Computed values

[BEEF-vdW] Al4In2P5As (space group P3m1): formation energy = -0.44 eV per atom
[DFT (PBEsol)] W2Fe3V3Zr2Hf2 (space group R3m): formation energy = -0.15 eV per atom